DFT results

At the harmonic transition-state theory on RPBE//rev-vdW-DF2 level, the elementary step BH₂OC(CH₃)(CHC(CH₃)(O))(ads) → acac(ads) + BH₂(ads) on the Ru(0001) surface (acac: acetylacetonate) shows a log10 of the forward rate constant in s⁻¹ at 200 °C of 2.7, a log10 of the forward rate constant in s⁻¹ at 300 °C of 4.6, a log10 of the forward rate constant in s⁻¹ at 400 °C of 5.9, a log10 of the reverse rate constant in s⁻¹ at 300 °C, per site at unit coverages of 7.7 and a log10 of the reactive uptake coefficient per gas-surface collision at T = 300 °C of -9.5. According to harmonic transition-state theory on r²SCAN+rVV10//rev-vdW-DF2, the reaction RhO(chd)* → Rh(chd)* + O* on Rh(211) (chd: 1,3-cyclohexadiene) (remark: the same calculation in rev-vdW-DF2 missed its lab check on barriers; the slab's lower magnetic state isn't used) has a log10 of the forward rate constant in s⁻¹ at 200 °C of 11.5, a log10 of the forward rate constant in s⁻¹ at 300 °C of 11.7, a log10 of the forward rate constant in s⁻¹ at 400 °C of 11.9 and a log10 of the reverse rate constant in s⁻¹ at 300 °C, per site at unit coverages of 8.3. According to harmonic transition-state theory on optB88-vdW//rev-vdW-DF2, the H-transfer step from adsorbed CH₂CHCCH₂ to the Mo(110) surface, CH₂CHCCH₂* → CH₂CHCCH* + H* (remark: the same calculation in rev-vdW-DF2 missed its lab check on barriers) has a log10 of the forward rate constant in s⁻¹ at 200 °C of 10.6, a log10 of the forward rate constant in s⁻¹ at 300 °C of 11.1, a log10 of the forward rate constant in s⁻¹ at 400 °C of 11.5 and a log10 of the reverse rate constant in s⁻¹ at 300 °C, per site at unit coverages of 4.4. According to harmonic transition-state theory on rev-vdW-DF2, the reaction SiHF3* → SiF3* + H* on Si-terminated MnP-type RhSi(011) (axes b < a < c) (remark: this method missed its lab check on barriers; the saddle is mainly another motion than the bond's breaking) has a log10 of the forward rate constant in s⁻¹ at 200 °C of 11.4, a log10 of the forward rate constant in s⁻¹ at 300 °C of 11.4, a log10 of the forward rate constant in s⁻¹ at 400 °C of 11.4, a log10 of the reverse rate constant in s⁻¹ at 300 °C, per site at unit coverages of 4.2 and a log10 of the reactive uptake coefficient per gas-surface collision at T = 300 °C of -1.9.